Computed values

Calculations on rhombohedral NaLiPbGeBr3Cl3 (R3) (2 + 2 superlattice) with PET-OMat-S (machine-learned potential) yield a formation energy per atom of -1.33 eV/atom.

With optB88-vdW, we obtain for Ag2SiSTe2 (Cmc21) (remark: doubtful: it includes the strain energy of another functional's geometry) a formation energy per atom of -0.10 eV/atom.